Simulation summary

Q: What does r²SCAN molecular dynamics give for a PKA on the O sublattice of InGaZnO4 (IGZO) (layered Ga/Zn-ordered structure (b < a < c), 1 Ga + 3 In bonded neighbours, 182-atom box, T = 0 K, kick tilted about 3° from [100], 62° off the nearest bond direction, miss distance 0.9 Å to the In atom 3.9 Å ahead, single 14.3 eV run) (remark: may be off, as a trajectory didn't conserve energy well)?
A: The instantaneous KE of the primary recoil (t = 2.57 fs) is 13.87 eV, the instantaneous KE of the primary recoil (t = 4.28 fs) is 13.25 eV, the instantaneous KE of the primary recoil (t = 6.02 fs) is 12.47 eV, the instantaneous KE of the primary recoil (t = 8.69 fs) is 11.11 eV, the instantaneous KE of the primary recoil (t = 12.46 fs) is 8.98 eV and the instantaneous KE of the primary recoil (t = 18.9 fs) is 5.34 eV.